First-principles data

rev-vdW-DF2 gives RhCl(CO)2* → Rh(CO)2* + Cl* on Rh(111) precovered with 11.9 H/nm² (A = 1.01 nm²) (remark: this method missed its lab check on clean surfaces' barriers) an activation barrier relative to the adsorbed reactant of 0.33 eV, a transition-state level on the energy profile, with the gas-phase reactant as zero of -2.45 eV and a transition-state destabilisation relative to the clean surface, both energies referenced to the gas (positive = less stable) of 0.89 eV.
RPBE//rev-vdW-DF2 gives the elementary step cyclo[CH(SiI3)CHCHCHCH]_ads → cyclo[CH(SiI2)CHCHCHCH]_ads + I_ads at the Si-terminated Mo3Si(110) surface an activation barrier relative to the adsorbed reactant of 0.50 eV and a transition-state level on the energy profile, with the gas-phase reactant as zero of -0.08 eV.
rev-vdW-DF2 gives the reaction CH3NCCH2* → CH3NCCH* + H* on Al-terminated RuAl(100) (remark: this method missed its lab check) an activation barrier relative to the adsorbed reactant of 1.49 eV and a transition-state level on the energy profile, with the gas-phase reactant as zero of -1.00 eV.
r2SCAN+rVV10//rev-vdW-DF2 gives AlBr3* → AlBr2* + Br* on the Al-terminated Al3Ta(110) surface (remark: the same calculation in rev-vdW-DF2 missed its lab check) an activation barrier relative to the adsorbed reactant of 0.46 eV and a transition-state level on the energy profile, with the gas-phase reactant as zero of -2.08 eV.
r2SCAN+rVV10//rev-vdW-DF2 predicts that CH3CH* → CH2CH* + H* on Al/Rh-terminated RhAl(110) (remark: the same calculation in rev-vdW-DF2 missed its lab check) has an activation barrier relative to the adsorbed reactant of 0.41 eV.
optB88-vdW//rev-vdW-DF2 predicts that the dissociation of adsorbed SiI2OCH3 into adsorbed CH3O and SiI2 on the Si-terminated TaSi2(10-12) surface (remark: the same calculation in rev-vdW-DF2 missed its lab check) has an activation barrier relative to the adsorbed reactant of 0.24 eV.
rev-vdW-DF2 predicts that the reaction cyclo[C(C(C)(CH2))CHCHC(CO)CHCH]* → cyclo[C(C(C)(CH2))CHCHCCHCH]* + CO* on Ru(10-11) (remark: this method missed its lab check) has an activation barrier relative to the adsorbed reactant of 1.03 eV.
r2SCAN+rVV10//rev-vdW-DF2 gives H transfer from adsorbed CH3CHCH2 to the Mo/Si-terminated tetragonal MoSi2(110) surface to give CH3CHCH* and H* (remark: the same calculation in rev-vdW-DF2 missed its lab check) an activation barrier relative to the adsorbed reactant of 0.66 eV and a transition-state level on the energy profile, with the gas-phase reactant as zero of -0.74 eV.
rev-vdW-DF2 predicts that the reaction cyclo[CH2CHCHCHCHCH]* → C6H6* + H* on Mo/N-terminated β-Mo2N(001) (remark: this method missed its lab check) has an activation barrier relative to the adsorbed reactant of 0.22 eV.
optB88-vdW//rev-vdW-DF2 predicts that the reaction SiHI3* → SiHI2* + I* on Si-terminated C49-TiSi2(021) (axes a < c < b) (remark: the same calculation in rev-vdW-DF2 missed its lab check; the saddle is mainly another motion than the bond's breaking) has an activation barrier relative to the adsorbed reactant of 0.16 eV and a transition-state level on the energy profile, with the gas-phase reactant as zero of -0.57 eV.
RPBE//rev-vdW-DF2 predicts that Mo(CH2CHCH2)2* → Mo(CH2CHCH2)(CH2CHCH)* + H* on Mo(110) has an activation barrier relative to the adsorbed reactant of 0.66 eV.
optB88-vdW//rev-vdW-DF2 predicts that CH3CH(CH2)NC(CH3)NCH(CH3)CH3* → CH3CH(CH)NC(CH3)NCH(CH3)CH3* + H* on Al/Co-terminated CoAl(110) (remark: the same calculation in rev-vdW-DF2 missed its lab check; the program warned about an electronic state) has an activation barrier relative to the adsorbed reactant of 0.42 eV.
rev-vdW-DF2 predicts that Rh(CH2CHCH2)(CO)* → Rh(CO)* + CH2CHCH2* over the Si-terminated (011) facet of RhSi (MnP-type structure, b < a < c) (remark: this method missed its lab check; only an estimate, as no saddle converged) has an activation barrier relative to the adsorbed reactant of 0.48 eV.
r2SCAN+rVV10//rev-vdW-DF2 gives the reaction WH(Cp)* → W(Cp)* + H* on W(110) (remark: the same calculation in rev-vdW-DF2 missed its lab check) an activation barrier relative to the adsorbed reactant of 0.52 eV.
rev-vdW-DF2 predicts that *BHOC(CF3)(CHC(CF3)(O)) dissociation to *hfac + *BH on Ir(211) (hfac: hexafluoroacetylacetonate) (remark: this method missed its lab check) has an activation barrier relative to the adsorbed reactant of 0.91 eV.
RPBE//rev-vdW-DF2 predicts that the reaction (EtCp)* → cyclo[C(CHCH3)CHCHCHCH]* + H* on Al/Ir-terminated IrAl(110) has an activation barrier relative to the adsorbed reactant of 0.40 eV.
RPBE//rev-vdW-DF2 predicts that the breakup of a C6 chain into CCCC and C2 (all adsorbed) on the nickel/silicon-terminated (111) face of NiSi (chain-C6: a chain of bare carbon atoms) (remark: the surface itself rearranges; the saddle has no imaginary mode on a rigid slab; the barrier may be too low, as DFT didn't follow the whole path) has an activation barrier relative to the adsorbed reactant of 1.10 eV.
RPBE//rev-vdW-DF2 gives CH2CHCC(ads) → CHCHCC(ads) + H(ads) on Si-terminated PtSi(011) (axes b < a < c) (remark: the surface itself rearranges) an activation barrier relative to the adsorbed reactant of 0.95 eV.
r2SCAN+rVV10//rev-vdW-DF2 predicts that the reaction Ti(N(CH3)2)2(NH2)(Cp)* → Ti(N(CH3)2)2(Cp)* + NH2* on N/Ti-terminated TiN(100) (remark: the same calculation in rev-vdW-DF2 missed its lab check) has an activation barrier relative to the adsorbed reactant of 0.85 eV.
rev-vdW-DF2 gives AlH(CH3)* → Al(CH3)* + H* on the Al-terminated Al3Ti(110) surface (remark: this method missed its lab check) an activation barrier relative to the adsorbed reactant of 0.29 eV.
RPBE//rev-vdW-DF2 predicts that the reaction Ta(NH)F3* → TaF3* + NH* on N-terminated ε-TaN(10-11) (remark: the saddle has no imaginary mode on a rigid slab) has an activation barrier relative to the adsorbed reactant of 0.94 eV.
optB88-vdW//rev-vdW-DF2 predicts that the reaction Al(C2H5)2(acac)* → Al(C2H5)(acac)* + C2H5* on Al-terminated θ-CuAl2(001) (acac: acetylacetonate) (remark: the same calculation in rev-vdW-DF2 missed its lab check) has an activation barrier relative to the adsorbed reactant of 0.78 eV and a transition-state level on the energy profile, with the gas-phase reactant as zero of -1.44 eV.
optB88-vdW//rev-vdW-DF2 predicts that the reaction Hacac* → acac* + H* on Si-terminated IrSi(011) (axes b < a < c) (Hacac: acetylacetone (enol), acac: acetylacetonate) (remark: the same calculation in rev-vdW-DF2 missed its lab check) has an activation barrier relative to the adsorbed reactant of 0.42 eV and a transition-state level on the energy profile, with the gas-phase reactant as zero of -1.28 eV.
rev-vdW-DF2 predicts that SiH* → H* + Si* on Co/Si-terminated CoSi(100) (remark: this method missed its lab check) has an activation barrier relative to the adsorbed reactant of 0.01 eV.